According to DFT (PBEsol), GaAl2P3 [P3m1] (biaxially strained by -0.5% in the (11-20) plane) has an ε⊥ (normal to the (11-20) plane) of 0.317 %. At the DFT (PBE) level, Ti2Nb3N5 [R-3m] (biaxially strained by +0.5% in the (11-20) plane) shows an ε⊥ (normal to the (11-20) plane) of -0.384 %. At the DFT (PBEsol) level, Mg3Zn5S7Se [P3m1] (biaxially strained by -1% in the (11-20) plane) shows an ε⊥ (normal to the (11-20) plane) of 0.969 %. According to DFT (PBE), In2AlP3 [P3m1] (biaxially strained by -1% in the (11-20) plane) has an ε⊥ (normal to the (11-20) plane) of 0.676 %.